{"compound": "CrPd5Au2", "space_group": "I4/mmm", "system": "Au-197 Mossbauer data", "method": "DFT-r2SCAN", "quadrupole splitting (QS) at the Au site [mm/s]": 1.02, "principal component of the electric field gradient at the gold site [×10²¹ V/m²]": 9.49, "gold electric field gradient (EFG) asymmetry parameter": 0.24}
{"compound": "Na2AuInI6", "space_group": "R3", "method": "r2SCAN+rVV10", "principal component of the electric field gradient at the gold site [×10²¹ V/m²]": 38.7, "gold electric field gradient (EFG) asymmetry parameter": 0.00, "modulus of the gold nuclear quadrupole coupling e²Qq/h [MHz]": 512, "frequency of the uppermost Au NQR line [MHz]": 256}
{"compound": "BaCa2Zn", "space_group": "Immm", "method": "DFT-r2SCAN", "total magnetic moment per atom [μB per atom]": 0.00}
{"compound": "MoMnGaC", "space_group": "P6_3mc", "method": "r2SCAN+SOC", "manganese orbital moment m_orb for S ∥ c [μB]": 0.016, "orbital moment per Mn atom (M ∥ a) [μB]": 0.027}
{"compound": "orthorhombic SiAs2", "method": "r2SCAN+rVV10 and r2SCAN", "conduction-band polaron mass [m0]": 0.30}
{"compound": "MgIrO4", "space_group": "Pnc2", "method": "DFT-r2SCAN", "phonon entropy at 50 K [J/(mol K)]": 4.2}
{"compound": "TaCo2Pd", "space_group": "P4/mmm", "method": "r2SCAN+SOC", "magnetocrystalline anisotropy K [MJ/m³]": 0.34, "magnetocrystalline anisotropy energy [meV per magnetic atom]": 0.055}
{"compound": "Cu2AuZn2", "space_group": "C2/m", "method": "DFT-r2SCAN", "principal component of the electric field gradient at the gold site [×10²¹ V/m²]": -12.2, "gold electric field gradient (EFG) asymmetry parameter": 0.21}